First-principles data

1. Ag2AlTeSe4 (space group P1), Si substituting for Al, 1 in 4: DFT-r2SCAN DOS within ~0.4 eV of EF 0.362 states/eV per atom